{"formula": "B20 MnSi", "case": "(001) surface plane, t_film = 4.5 Å", "xc": "DFT (PBEsol)", "magnetization M [μB per atom]": 1.1}
{"formula": "ZrW2O8", "sg": "Pmn21", "case": "Hf substituting for Zr, 1 in 4", "xc": "r²SCAN+rVV10", "substitution energy [eV]": -0.2}
{"formula": "W₂Mo₃S₆Se₄", "sg": "Cm", "case": "2D slab, 1 layer thick", "xc": "rVV10", "electron band mass [m_0]": 0.52}
{"formula": "CsCu3S2", "sg": "P-3m1", "case": "Cl substituting for S, 1 in 12", "xc": "AM05", "net spin magnetization integrated over the cell [Bohr magnetons]": 0.999, "largest atomic spin magnetic moment [Bohr magnetons]": 0.117}
{"formula": "ThNiAl", "sg": "P-62m", "case": "(10-10) surface, 6.0 Å film", "xc": "HSE06 hybrid DFT", "WF [eV]": 2.9}
{"formula": "Na₂RaSnSe₄", "sg": "I4̄2m", "xc": "r2SCAN meta-GGA", "hole effective mass (harmonic mean over directions) [m_0]": 1.127}
{"formula": "MnRuBi₃P", "sg": "Pm", "xc": "r2SCAN meta-GGA", "remark": "not the ground state", "volume per atom [Å³ per atom]": 23}
{"formula": "RbNbAsO5Cl", "sg": "P4/nmm", "case": "(100) surface, 13.4 Å film", "xc": "r2SCAN meta-GGA", "valence band maximum below the vacuum level [eV]": 7.7}
{"formula": "CsNa₂I₃", "sg": "C2/m", "xc": "r2SCAN meta-GGA", "volume per atom [Å³ per atom]": 41}
{"formula": "Pt₂Ni", "sg": "I4/mmm", "case": "(001) surface plane, t_film = 22.0 Å", "xc": "DFT (PBEsol)", "remark": "doubtful", "spin-orbit-induced magnetic anisotropy energy (positive for an easy axis) [meV/atom]": 0.016, "E_MCA/A of the film (> 0 for easy axis) [mJ/m²]": 0.407}
{"formula": "SrRuSn₃", "sg": "I4mm", "case": "(100) surface plane, t_film = 4.8 Å", "xc": "r²SCAN+SOC", "surface energy σ [J/m²]": 0.8}
{"formula": "IrRh₅S₈", "sg": "I4̄m2", "case": "neutral C interstitial (Cᵢ), relative to the pure elements, supercell of 28 atoms", "xc": "r2SCAN meta-GGA", "remark": "doubtful", "defect formation enthalpy ΔH_f [eV]": 2.6}